Simulation summary

crystal  system  functional  remark  result
gaseous Ir(EtCp)(C2H4)2  name: (ethylcyclopentadienyl)bis(ethylene)iridium  PBE0-D3(BJ)//ωB97X-D3(BJ)  not checked against measurements  VIE 7.30 eV; adiabatic ionization potential 6.82 eV
gaseous BMe(NEt2)  name: (diethylamido)(methyl)boron  ωB97M-V//ωB97X-D3(BJ)  not checked against measurements  VIE 6.68 eV; adiabatic ionization potential 5.26 eV
gaseous BCl2(OtBu)  name: (tert-butoxy)dichloroborane  B2GP-PLYP-D3(BJ)//ωB97X-D3(BJ)  not checked against measurements  VIE 10.81 eV; adiabatic ionization potential 10.11 eV
gaseous HfClBr  name: bromochlorohafnium  r2SCAN-D4//ωB97X-D3(BJ)  not checked against measurements  VIE 8.12 eV; adiabatic ionization potential 7.29 eV; VEA 1.22 eV; adiabatic electron affinity E_ea 1.27 eV; VDE (anion) 1.37 eV
gaseous IrI3  name: iridium triiodide  r2SCAN-D4//ωB97X-D3(BJ)  not checked against measurements; includes a large, rough spin-orbit shift; a ground state's spin is unsure  VIE 7.93 eV
gaseous COI2  name: diiodooxocarbon  PBE0-D3(BJ)//ωB97X-D3(BJ)  -  VIE 9.50 eV; adiabatic ionization potential 9.43 eV
gaseous Sn(vinyl)3  name: trivinyltin  ωB97M-V//ωB97X-D3(BJ)  not checked against measurements  VIE 7.16 eV; adiabatic ionization potential 6.19 eV; VEA 1.27 eV; adiabatic electron affinity E_ea 1.97 eV; VDE (anion) 2.53 eV
gaseous AsH(vinyl)  name: hydrido(vinyl)arsenic  ωB97M-V//ωB97X-D3(BJ)  not checked against measurements  VIE 8.13 eV; adiabatic ionization potential 8.08 eV; VEA 1.13 eV; adiabatic electron affinity E_ea 1.22 eV; VDE (anion) 1.23 eV
gaseous SnCl3(NC4H8)  name: trichloro(pyrrolidino)tin  B2GP-PLYP-D3(BJ)//ωB97X-D3(BJ)  not checked against measurements  VIE 8.94 eV; VEA 0.59 eV; adiabatic electron affinity E_ea 1.99 eV; VDE (anion) 3.32 eV
gaseous ZrCl2(NH2)  name: amidodichlorozirconium  r2SCAN-D4//ωB97X-D3(BJ)  not checked against measurements  VIE 7.24 eV; adiabatic ionization potential 7.09 eV; VEA 0.56 eV; adiabatic electron affinity E_ea 0.80 eV; VDE (anion) 1.03 eV
gaseous TeOF3  name: trifluorooxotellurium  CCSD(T)//ωB97X-D3(BJ)  not checked against measurements  VIE 12.63 eV; VEA 3.81 eV; VDE (anion) 5.59 eV
gaseous V(NH2)  name: amidovanadium  CCSD(T)//ωB97X-D3(BJ)  not checked against measurements  VIE 6.57 eV; adiabatic ionization potential 6.56 eV; VEA 0.71 eV; adiabatic electron affinity E_ea 0.74 eV; VDE (anion) 0.75 eV
gaseous Ti(SH)4  name: tetrakis(sulfanyl)titanium  ωB97M-V//ωB97X-D3(BJ)  not checked against measurements  VIE 9.84 eV; adiabatic ionization potential 9.10 eV; VEA 2.12 eV
gaseous HN3  name: hydrazoic acid  B2GP-PLYP-D3(BJ)//ωB97X-D3(BJ)  -  VIE 10.91 eV; adiabatic ionization potential 10.80 eV
gaseous CClBrI  name: bromochloroiodomethyl radical  PBE0-D3(BJ)//ωB97X-D3(BJ)  not checked against measurements  VIE 8.00 eV; VEA 0.96 eV; adiabatic electron affinity E_ea 2.12 eV; VDE (anion) 3.06 eV
gaseous AlMeBr  name: bromo(methyl)aluminium  B2GP-PLYP-D3(BJ)//ωB97X-D3(BJ)  not checked against measurements  VIE 7.71 eV; VEA 1.13 eV; adiabatic electron affinity E_ea 1.56 eV; VDE (anion) 1.93 eV
gaseous RuBr2(CO)2  name: dibromodicarbonylruthenium  PBE0-D3(BJ)//ωB97X-D3(BJ)  not checked against measurements  VIE 9.08 eV; VEA 2.18 eV; adiabatic electron affinity E_ea 3.17 eV; VDE (anion) 4.32 eV
gaseous TeCl(NHMe)  name: chloro(methylamido)tellurium  ωB97M-V//ωB97X-D3(BJ)  not checked against measurements  VIE 8.47 eV; adiabatic ionization potential 8.13 eV; VEA 0.14 eV; adiabatic electron affinity E_ea 1.46 eV
gaseous SOF2  name: thionyl fluoride  ωB97M-V//ωB97X-D3(BJ)  not checked against measurements  VIE 12.54 eV; adiabatic ionization potential 12.17 eV; VDE (anion) 3.53 eV
gaseous SiCpCl  name: chloro(cyclopentadienyl)silicon  CCSD(T)//ωB97X-D3(BJ)  not checked against measurements  VIE 9.02 eV; adiabatic ionization potential 8.15 eV; adiabatic electron affinity EA_ad (anion undergoes rearrangement) 0.55 eV; vertical detachment energy of the isomerized anion 1.29 eV
gaseous HfF4(C2H4)  name: (ethylene)tetrafluorohafnium  ωB97M-V//ωB97X-D3(BJ)  not checked against measurements  VIE 11.71 eV; adiabatic IP (cation fragments into a weakly bound complex) 10.19 eV; adiabatic electron affinity E_ea 1.17 eV; VDE (anion) 2.69 eV
gaseous GaHFCl  name: chlorofluorohydridogallium  CCSD(T)//ωB97X-D3(BJ)  -  VIE 12.09 eV
gaseous SO2Br  name: bromodioxosulfur  PBE0-D3(BJ)//ωB97X-D3(BJ)  not checked against measurements  VIE 10.83 eV; ionization energy (adiabatic, cation rearranged) 9.97 eV; VEA 3.22 eV; adiabatic electron affinity E_ea 3.99 eV; VDE (anion) 4.32 eV
gaseous Zr(O)H  name: hydridooxozirconium  ωB97M-V//ωB97X-D3(BJ)  not checked against measurements  VIE 7.00 eV; adiabatic ionization potential 6.93 eV; VEA 1.14 eV; adiabatic electron affinity E_ea 1.18 eV; VDE (anion) 1.21 eV
gaseous Al(O2CH)  name: (formato)aluminium  r2SCAN-D4//ωB97X-D3(BJ)  not checked against measurements  VIE 8.33 eV; adiabatic ionization potential 8.03 eV
gaseous Mo(NtBu)2(NMe2)  name: bis(tert-butylimido)(dimethylamido)molybdenum  ωB97M-V//ωB97X-D3(BJ)  not checked against measurements  VIE 6.90 eV; adiabatic ionization potential 6.47 eV; VEA 0.99 eV; adiabatic electron affinity E_ea 1.23 eV; VDE (anion) 1.23 eV
gaseous Ir(chd)  name: (1,3-cyclohexadiene)iridium  CCSD(T)//ωB97X-D3(BJ)  not checked against measurements  VIE 6.25 eV; adiabatic ionization potential 6.08 eV; VEA 0.54 eV; adiabatic electron affinity E_ea 0.73 eV; VDE (anion) 0.78 eV
gaseous [AlBr3]2  name: aluminium tribromide dimer  ωB97M-V//ωB97X-D3(BJ)  -  VIE 10.74 eV; adiabatic ionization potential 9.64 eV
gaseous IrOF3  name: trifluorooxoiridium  ωB97M-V//ωB97X-D3(BJ)  not checked against measurements  VIE 11.93 eV; adiabatic ionization potential 11.46 eV; VEA 3.46 eV
gaseous TeH(NMe2)  name: (dimethylamido)hydridotellurium  CCSD(T)//ωB97X-D3(BJ)  not checked against measurements  VIE 8.38 eV; adiabatic ionization potential 7.55 eV; adiabatic electron affinity EA_ad (anion fragments into a weakly bound complex) 0.60 eV; VDE (anion optimizes to a loose complex of fragments) 2.32 eV
gaseous SiCpH3  name: (cyclopentadienyl)silane  PBE0-D3(BJ)//ωB97X-D3(BJ)  not checked against measurements  VIE 8.39 eV; adiabatic ionization potential 8.06 eV
gaseous PbOF2  name: difluorooxolead  r2SCAN-D4//ωB97X-D3(BJ)  not checked against measurements  VIE 11.03 eV; adiabatic ionization potential 10.79 eV; VEA 2.50 eV; adiabatic electron affinity E_ea 4.04 eV